r²SCAN+U+rVV10 run on triclinic KCuAuBr₆ (space group P1) finished: maximum sphere-projected spin moment = 0.47 μ_B
r2SCAN run on orthorhombic Ru₄ZnP₂ (space group Pnma) finished: average volume of ruthenium atoms by Bader partitioning = 14.6 Å^3, average volume of zinc atoms by Bader partitioning = 11.2 Å^3, average volume of phosphorus atoms by Bader partitioning = 11.9 Å^3
r²SCAN+rVV10 run on PaOAt3 (space group C2/m) finished: average volume of protactinium atoms by Bader partitioning = 19.2 Å^3, average volume of oxygen atoms by Bader partitioning = 13.1 Å^3, average volume of astatine atoms by Bader partitioning = 50.1 Å^3
r2SCAN run on Zr2RhGe2 (space group C2/m) finished: ε″ (interband, 3 eV) = 14, ε″ (interband, 5 eV) = 11
r²SCAN+U run on triclinic V₃O₄F₂ (space group P1̄) finished: single-crystal elastic constant C45 = 15.7 GPa, single-crystal elastic constant C46 = 6.5 GPa, single-crystal elastic constant C56 = 28.5 GPa
HSE06 run on monoclinic C₆H₁₈O₈P₂Zn (space group C2/c) finished: theoretical energy band gap = 7.2 eV
r²SCAN+rVV10 run on triclinic CuH₂C₁₀O₄F₁₂ (space group P1̄) finished: formation energy = -1.2 eV atom⁻¹
r2SCAN run on orthorhombic YZrAg₆ (space group Pmm2) finished: number of electrons in occupied 4d states per Y atom = 2.3, occupied Y 4d band centre relative to E_F = -2.46 eV, number of electrons in occupied 4d states per Zr atom = 3.2, occupied Zr 4d band centre relative to E_F = -2.03 eV, number of electrons in occupied 4d states per Ag atom = 9.8, occupied Ag 4d band centre relative to E_F = -5.15 eV